Simulation summary

Task: estimate the r2SCAN+rVV10 result for antimony telluride [R-3m] (tetradymite structure, shear system (0001)[1-100], all other stresses relaxed to zero).
Answer: distance between the Sb-Te neighbours that the load stretches most (at 7% shear strain) 3.006 Å